Calculated properties

Ru4PdNi3Si4 [Pm], +0.5% uniaxial strain along [010] / LAK / density of states within about 0.4 eV of the Fermi energy 0.646 states/eV per atom
hexagonal BaTiO3 [P6_3/mmc], shear strain of +6.75% between the [0001] and [1-100] directions / PET-OMAD-S (machine-learned potential) / E_strained − E_unstrained 12.26 meV atom⁻¹ / tangential stress 4.483 GPa